First-principles data

compound & space group & system & theory & volume [Å³ per atom] \\
\hline
YSeO & Cmce, No. 64 & - & SevenNet-l3i5 (machine-learned potential) & 18.4 \\
Zn$_3$CaSeTe$_3$ & R3m, No. 160 & at 4 GPa & SevenNet-l3i5 (machine-learned potential) & 28.7 \\
W$_3$TaHf$_4$Si$_4$ & I$\bar{4}$2m, No. 121 & -2.25% biaxial strain in the (001) plane & HSE & 16.4 \\
zinc blende beryllium sulphide & - & - & sX-LDA & 13.9 \\
Bi$_3$In$_4$P & P$\bar{4}$3m, No. 215 & - & PET-OMAD-S (machine-learned potential) & 34.4 \\
Na6OTe2 & Fm-3m & - & N12 & 24.7 \\
AlZnSrBa & R3m, No. 160 & - & GGA-PBEsol & 36.4 \\
InAu$_2$Ba$_2$ & Immm, No. 71 & - & HSE & 31.3 \\
LaSc3O6 & R-3 & - & LDA & 13.4 \\
RhIn2 & Fm-3m & - & WC & 21.1 \\
Ga$_4$Ti$_2$Lu & I4/mmm, No. 139 & - & r²SCAN & 17.1 \\
calcium hafnate & R$\bar{3}$c, No. 167 & - & r²SCAN & 12.8 \\